Calculated properties

CH2F2_ads on rhodium (111); rev-vdW-DF2; F–C bond length in the adsorbate: 1.37 Å; C–H bond length in the adsorbate: 1.10 Å